Simulation summary

compound & system & functional & remark & result \\
\hline
O vacancy near the interface of amorphous Al₂O₃ on bixbyite In₂O₃(001) & 0.0 Å into the amorphous Al2O3 from interface 2, at a site bonded to 2 Al + 2 In, Fermi level at the VBM of bixbyite In2O3, against O2 molecules & HSE06 & one site in one model; the defect moves or rebonds away from this site; not converged with the cell's size; not checked against measurements & formation energy for a defect charge of 0 4.58 eV \\
HCO adsorbed on Ru(0001) precovered with 5.9 CO per nm² & 1.02 nm² cell & rev-vdW-DF2 & this method missed its lab check on clean surfaces; an adsorbed state may be short-lived & reaction energy to form it from the gases CH₄, H₂O and H₂ 1.18 eV; E_ads − E_ads(clean surface), positive if weaker 0.04 eV \\
CH₃C(CH₂)N on θ-CuAl₂(101), Al/Cu termination & - & r2SCAN+rVV10//rev-vdW-DF2 & the same calculation in rev-vdW-DF2 missed its lab check & reaction energy to form it from the gases CH₄, NH₃ and H₂ 2.70 eV \\
Al-terminated NiAl(100) with an adsorbed P atom & - & optB88-vdW//rev-vdW-DF2 & the same calculation in rev-vdW-DF2 missed its lab check & E_f (vs. PH₃(g), H₂(g)) -2.00 eV \\
Ga-on-As substitution close to the interface of a pseudomorphic In₀.₅Ga₀.₅As layer on InP(001) & 1.0 Å into the In0.5Ga0.5As from interface 1, at a site bonded to 1 Ga + 3 In, Fermi level at the VBM of In0.5Ga0.5As, against α-Ga and grey As & HISS & one site in one model; a hybrid's energy for a metal is a doubtful reference; not checked against measurements & formation energy for a defect charge of -1 2.97 eV; formation energy for a defect charge of -2 3.98 eV \\
H_i near a-SiO₂ on β-Ga₂O₃(010) & 5.3 Å into the β-Ga2O3 from interface 2, bonded to 1 O at charge +1, bonded to 1 O at charge -1, Fermi level at the VBM of β-Ga2O3, against H2 molecules & HISS & one site in one model; not checked against measurements & formation energy for a defect charge of +1 -3.69 eV \\
atomic H adsorbed on Al-terminated RuAl(100) precovered with 22.3 O per nm² & 1.07 nm² cell & r2SCAN+rVV10//rev-vdW-DF2 & the same calculation in rev-vdW-DF2 missed its lab check on clean surfaces; the surface itself rearranges; may include a further rebuilding of the surface & formation energy referenced to gas-phase H₂ -0.14 eV \\
interstitial Cl in amorphous InGaZnO4 of low density (5.24 g/cm³) & at a site where it rests at charge -1 as a chloride ion, with Cl bonded to Zn at 2.52 Å, In at 2.70 Å, In at 2.87 Å, Fermi level at the conduction band minimum, against ½Cl2 & HISS & a learned potential made the glass; not checked against measurements; one site in one model; includes a lasting rearrangement of the glass & energy of formation for charge state -1 -2.00 eV \\